Calculated properties

When the reaction Ru(Me-amd)2(CO)2* → Ru(Me-amd)(CO)2* + Me-amd* on Ru(10-15) precovered with 5.9 Si per nm² (1.69 nm² cell, Me-amd: N,N'-dimethylacetamidinate) is calculated with rev-vdW-DF2 (remark: this method missed its lab check on clean surfaces' barriers), the apparent activation barrier, referenced to the gas-phase reactant is -3.03 eV and the coverage-induced shift of the transition-state energy from its clean-surface value, both relative to the gas phase is 2.50 eV.